{"formula": "OTeZr", "sg": "#129", "case": "two-dimensional crystal, 1L nanosheet", "xc": "DFT (PBEsol)", "hole mass (harmonic mean over directions) [m_e]": 0.301}
{"formula": "AlMg3O8ScSi", "sg": "#8", "xc": "DFT (r2SCAN)", "remark": "doubtful", "hole mass (harmonic mean over directions) [m_e]": 2.490}
{"formula": "Ag2GeS2Te", "sg": "#36", "xc": "DFT (r2SCAN)", "hole mass (harmonic mean over directions) [m_e]": 0.231}
{"formula": "AlInN6Sc4", "sg": "#65", "xc": "LDA (VWN)", "remark": "doubtful", "hole mass (harmonic mean over directions) [m_e]": 0.352}